LaOBiTe₂ in P4/nmm, tetragonal
functional: LDA
m_e*: 0.21 m₀